DFT results

With r²SCAN, we obtain for the (001) surface of B20 NiSi [P213] (8.9 Å film) an average nearest-neighbour interatomic distance of 2.307 Å, a film thickness t from the outermost nuclear positions of 7.628 Å and a closest atom–atom distance of 2.254 Å. With PBEsol, we obtain for HfZr₂NbN₄(11-20) surface [P-6m2] (6.2 Å film) an average nearest-neighbour interatomic distance of 2.108 Å, a film thickness t from the outermost nuclear positions of 4.604 Å and a closest atom–atom distance of 1.999 Å. Calculations on the (10-11) surface of K3P [P63/mmc] (8.9 Å film) with PBE yield an average nearest-neighbour interatomic distance of 3.332 Å, a film thickness t from the outermost nuclear positions of 9.376 Å and a closest atom–atom distance of 3.227 Å. With PBEsol, we obtain for AgCuIn₆(110) surface [C2/m] (3.9 Å film) an average nearest-neighbour interatomic distance of 2.659 Å, a film thickness t from the outermost nuclear positions of 3.374 Å and a closest atom–atom distance of 2.551 Å. With PBE+D3(BJ), we obtain for a two-dimensional structure of Zn₂PI [R3m] (1 layer) an average nearest-neighbour interatomic distance of 2.408 Å, a thickness d from the bottommost to the topmost atom of 3.812 Å and an a of 4.044 Å. With r²SCAN, we obtain for NbWO₄(100) surface [Cmmm] (7.0 Å film) an average nearest-neighbour interatomic distance of 1.939 Å, a film thickness t from the outermost nuclear positions of 6.953 Å and a closest atom–atom distance of 1.853 Å. With PBEsol, we obtain for CsSeO₄(001) surface [I4₁/amd] (14.6 Å film) an average nearest-neighbour interatomic distance of 1.891 Å, a film thickness t from the outermost nuclear positions of 12.68 Å and a closest atom–atom distance of 1.657 Å. Calculations on NiTeSe(11-20) surface [P3m1] (9.3 Å film) with r²SCAN yield an average nearest-neighbour interatomic distance of 2.371 Å, a film thickness t from the outermost nuclear positions of 7.758 Å and a closest atom–atom distance of 2.273 Å. Calculations on W₂MoGe₂Si₄(010) surface [Imm2] (9.8 Å film) with PBE yield an average nearest-neighbour interatomic distance of 2.584 Å, a film thickness t from the outermost nuclear positions of 8.394 Å and a closest atom–atom distance of 2.513 Å. With PBEsol, we obtain for PdNiGeSi(110) surface [Pmm2] (7.0 Å film) an average nearest-neighbour interatomic distance of 2.411 Å, a film thickness t from the outermost nuclear positions of 4.747 Å and a closest atom–atom distance of 2.355 Å. Calculations on a thin film exposing the (11-20) face of MgAl (about 9 Å thick ({110} on the underlying cubic axes), with Pb for the outermost Mg) with PBE yield an average nearest-neighbour interatomic distance of 2.858 Å, a thickness d from the bottommost to the topmost atom of 8.138 Å and a nearest-neighbor distance between a substituted site and the rest of the film of 3.076 Å. Calculations on CoNi₂Al₃(100) surface [Cmmm] (4.0 Å film) with PBEsol yield an average nearest-neighbour interatomic distance of 2.449 Å, a film thickness t from the outermost nuclear positions of 2.313 Å and a closest atom–atom distance of 2.417 Å. Calculations on AgCuAs₂S₂(100) surface [Pmn2₁] (3.9 Å film) with PBE yield an average nearest-neighbour interatomic distance of 2.270 Å, a film thickness t from the outermost nuclear positions of 2.469 Å and a closest atom–atom distance of 2.205 Å. Calculations on the (001) surface of cubic NiP2 [Pa-3] (8.1 Å film) with PBEsol yield an average nearest-neighbour interatomic distance of 2.165 Å, a film thickness t from the outermost nuclear positions of 6.090 Å and a closest atom–atom distance of 2.133 Å. With r²SCAN, we obtain for ordered Zr₀.₅Ti₀.₅Si₂(001) surface [C2/m] (7.2 Å film) an average nearest-neighbour interatomic distance of 2.478 Å, a film thickness t from the outermost nuclear positions of 5.481 Å and a closest atom–atom distance of 2.330 Å. With PBE, we obtain for TaB(001) surface [Fm-3m] (18.4 Å film) an average nearest-neighbour interatomic distance of 2.273 Å, a film thickness t from the outermost nuclear positions of 16.37 Å and a closest atom–atom distance of 2.212 Å.